HSE06 predicts that substitutional Cr on the Ga site in wurtzite GaN in P6₃mc, No. 186 (spin magnetic moments of 3 and 4 μB in charge states 0 and -1, respectively) (remark: such values missed their lab check) has a FWHM at 0 K of the luminescence from hole capture by a centre of charge -1 of 0.49 eV.
DD-r2SCAN predicts that a Nb interstitial defect in diamond cubic Si in Fd3̄m, No. 227 (spin magnetic moments of 3 and 2 μB in charge states +2 and +1, respectively) (remark: such values missed their lab check) has a luminescence band width at 0 K for capture of an electron by the defect with charge +2 of 0.11 eV.
HISS predicts that the Hf vacancy in HfO₂ in Pca2₁, No. 29 (spin magnetic moments of 1 and 0 μB in charge states -1 and -2, respectively) (remark: such values missed their lab check) has a luminescence band width at 0 K for capture of an electron by the defect with charge -1 of 0.64 eV and a FWHM at 0 K of the luminescence from hole capture by a centre of charge -2 of 0.61 eV.
HISS predicts that a pair made of substitutional P on the C site and the Si vacancy in 4H-SiC (hexagonal (h) C site and quasicubic (k) Si site, spin moment 1 μB (q = -2) and 0 μB (q = -3), metastable at q = -3) (remark: the same atoms are lower as another defect; such values missed their lab check) has a FWHM at 0 K of the luminescence from hole capture by a centre of charge -3 of 0.40 eV.
HISS gives substitutional Cr on the Si site in β-Si₃N₄ (spin magnetic moments of 2 and 3 μB in charge states 0 and -1, respectively) (remark: such values missed their lab check) a luminescence band width at 0 K for capture of an electron by the defect with charge 0 of 0.66 eV and a FWHM at 0 K of the luminescence from hole capture by a centre of charge -1 of 0.64 eV.
HSE06 gives the O vacancy in HfZrO₄ in Pc, No. 7 (at an O site coordinated by 2 Hf and 2 Zr (mean distance 2.19 Å), magnetic moment 0 μB in charge state 0 and 1 μB in charge state -1, metastable configuration in charge state 0) (remark: the host also self-traps holes; such values missed their lab check) a FWHM at 0 K of the luminescence from hole capture by a centre of charge -1 of 0.49 eV.